Computed values

Ti4AlSn (space group C2/m), 119Sn Mössbauer spectrum by r2SCAN => isomer shift against CaSnO3 or SnO2 (Sn) 1.65 mm/s, quadrupole splitting (Sn) -1.11 mm/s, field gradient Vzz (Sn) 13.4 ×10²¹ V/m², field gradient's asymmetry (Sn) 0.11
Br5RbSnTl2 (space group Cmcm, orthorhombic), Mössbauer signal from 119Sn nuclei by r2SCAN+rVV10 => isomer shift against CaSnO3 or SnO2 (Sn) 3.94 mm/s, quadrupole splitting (Sn) -0.27 mm/s, field gradient Vzz (Sn) 3.14 ×10²¹ V/m², field gradient's asymmetry (Sn) 0.37
NiSnY (space group Pnma, orthorhombic), Mössbauer signal from 119Sn nuclei by r2SCAN => isomer shift against CaSnO3 or SnO2 (Sn) 1.65 mm/s, quadrupole splitting (Sn) -0.84 mm/s, field gradient Vzz (Sn) 10.1 ×10²¹ V/m², field gradient's asymmetry (Sn) 0.12
AuNiSn6 (space group R-3, rhombohedral), Mössbauer signal from 119Sn nuclei by r2SCAN => isomer shift against CaSnO3 or SnO2 (Sn) 2.49 mm/s, quadrupole splitting (Sn) 1.22 mm/s, field gradient Vzz (Sn) -14.5 ×10²¹ V/m², field gradient's asymmetry (Sn) 0.29
CuPd4Sn (space group C2/m, monoclinic), Mössbauer signal from 119Sn nuclei by r2SCAN => isomer shift against CaSnO3 or SnO2 (Sn) 1.46 mm/s, quadrupole splitting (Sn) -0.35 mm/s, field gradient Vzz (Sn) 4.18 ×10²¹ V/m², field gradient's asymmetry (Sn) 0.33
Pt7Si2Sn (space group I4/mmm, tetragonal), Mössbauer signal from 119Sn nuclei by r2SCAN => isomer shift against CaSnO3 or SnO2 (Sn) 1.30 mm/s, quadrupole splitting (Sn) -0.22 mm/s, field gradient Vzz (Sn) 2.63 ×10²¹ V/m², field gradient's asymmetry (Sn) 0.00
Ni2SnZr2 (space group Cmmm, orthorhombic), Mössbauer signal from 119Sn nuclei by r2SCAN => isomer shift against CaSnO3 or SnO2 (Sn) 1.69 mm/s, quadrupole splitting (Sn) 1.43 mm/s, field gradient Vzz (Sn) -15.2 ×10²¹ V/m², field gradient's asymmetry (Sn) 0.92
Hf5SnGe2 (space group I4/mcm), 119Sn Mössbauer spectrum by r2SCAN => isomer shift against CaSnO3 or SnO2 (Sn) 1.53 mm/s, quadrupole splitting (Sn) -0.31 mm/s, field gradient Vzz (Sn) 3.74 ×10²¹ V/m², field gradient's asymmetry (Sn) 0.00
BeCs2Se4Sn (space group Fddd, orthorhombic), Mössbauer signal from 119Sn nuclei by r2SCAN+rVV10 => isomer shift against CaSnO3 or SnO2 (Sn) 1.43 mm/s, quadrupole splitting (Sn) 0.17 mm/s, field gradient Vzz (Sn) -2.09 ×10²¹ V/m², field gradient's asymmetry (Sn) 0.13
AlLa2Pd4Sn (space group P-3m1, trigonal), Mössbauer signal from 119Sn nuclei by r2SCAN => isomer shift against CaSnO3 or SnO2 (Sn) 1.63 mm/s, quadrupole splitting (Sn) -0.60 mm/s, field gradient Vzz (Sn) 7.28 ×10²¹ V/m², field gradient's asymmetry (Sn) 0.00
(H3O)2SnCl6·8H2O (space group P2_1/c, monoclinic), Mössbauer signal from 119Sn nuclei by r2SCAN+rVV10 => isomer shift against CaSnO3 or SnO2 (Sn) 0.65 mm/s, quadrupole splitting (Sn) 0.22 mm/s, field gradient Vzz (Sn) -2.57 ×10²¹ V/m², field gradient's asymmetry (Sn) 0.25
AgO8S2Sn (space group R-3, rhombohedral), Mössbauer signal from 119Sn nuclei by r2SCAN => isomer shift against CaSnO3 or SnO2 (Sn) 2.60 mm/s, quadrupole splitting (Sn) 0.15 mm/s, field gradient Vzz (Sn) -1.77 ×10²¹ V/m², field gradient's asymmetry (Sn) 0.00
Sr2Pt2Ga3Sn (space group Cm), 119Sn Mössbauer spectrum by r2SCAN => isomer shift against CaSnO3 or SnO2 (Sn) 1.91 mm/s, quadrupole splitting (Sn) -0.68 mm/s, field gradient Vzz (Sn) 8.09 ×10²¹ V/m², field gradient's asymmetry (Sn) 0.33
Ba4Br2SnTe (space group P2/m, monoclinic), Mössbauer signal from 119Sn nuclei by r2SCAN+rVV10 => isomer shift against CaSnO3 or SnO2 (Sn) 1.98 mm/s, quadrupole splitting (Sn) -0.33 mm/s, field gradient Vzz (Sn) 3.82 ×10²¹ V/m², field gradient's asymmetry (Sn) 0.57
AgS3SnY (space group Pnma, orthorhombic), Mössbauer signal from 119Sn nuclei by r2SCAN => isomer shift against CaSnO3 or SnO2 (Sn) 3.53 mm/s, quadrupole splitting (Sn) 0.93 mm/s, field gradient Vzz (Sn) -11.1 ×10²¹ V/m², field gradient's asymmetry (Sn) 0.20
BiSnTi (space group Fddd, orthorhombic), Mössbauer signal from 119Sn nuclei by r2SCAN => isomer shift against CaSnO3 or SnO2 (Sn) 2.28 mm/s, quadrupole splitting (Sn) 2.47 mm/s, field gradient Vzz (Sn) -28.9 ×10²¹ V/m², field gradient's asymmetry (Sn) 0.42